First-principles data

1. Sc6InAs2Te3 [C2/m]: r²SCAN mean interband ε2 from 800 to 2500 nm 17
2. PdTi3S6 [P-31c]: r²SCAN mean interband ε2 from 800 to 2500 nm 21